{"formula": "Pd4LaGd", "sg": "F-43m", "case": "-2% biaxial strain in the (001) plane", "xc": "GGA-PBEsol", "volumetric mass density [g/cc]": 10.76, "average nearest-neighbor distance [Å]": 2.810, "shortest La nearest-neighbour distance [Å]": 3.134, "largest La–ligand distance in the first coordination shell [Å]": 3.309, "lattice strain Δd/d0 of the (001) planes [%]": 2.636}
{"formula": "In3GaO6", "sg": "R32", "case": "R32 order with 50% unlike pairs", "xc": "GGA-PBE", "volumetric mass density [g/cc]": 6.848, "average nearest-neighbor distance [Å]": 2.100, "a-axis lattice constant [Å]": 5.447, "unit cell dimension c [Å]": 28.89}
{"formula": "Ge2SnN4", "sg": "R3m", "xc": "GGA-PBEsol", "volumetric mass density [g/cc]": 6.859, "average nearest-neighbor distance [Å]": 1.985, "a-axis lattice constant [Å]": 6.007, "unit cell dimension c [Å]": 14.87, "mean first-shell distance ⟨R⟩ for the Sn site [Å]": 2.087}
{"formula": "W2CuCdO8", "sg": "P2", "xc": "GGA-PBEsol", "volumetric mass density [g/cc]": 7.957, "average nearest-neighbor distance [Å]": 1.889, "a-axis lattice constant [Å]": 4.802, "b-axis lattice constant [Å]": 5.876, "unit cell dimension c [Å]": 4.972, "cell angle beta (conventional cell) [degrees]": 92.22}